crystal; space group; functional; result; observed
Na4MgGe2Se6; C2; HSE; calculated bandgap energy 3.07 eV; band gap 2.53 eV
TiN: the TiN(001) surface with 1 N, 1 O and 2 H added, structure 604ddc; -; PBEsol; net change in energy since the start -3.38 eV; -